{"formula": "AlHMe2 adsorbed on TiN(111), with a full layer of NH in the places of the next N", "case": "not dissociated, surface concentration 1.08E14 cm-2", "xc": "r²SCAN+rVV10", "remark": "an idealized termination; at best metastable, as a reacted form is lower in r2SCAN+rVV10", "distortion energy of the surface on adsorption [eV]": 0.78, "energy cost of distorting the adsorbate from its free geometry to its adsorbed geometry [eV]": 0.66, "interaction energy of adsorbate and substrate frozen in their adsorbed geometries [eV]": -2.63, "non-local van der Waals contribution to the adsorption energy [eV]": -0.35}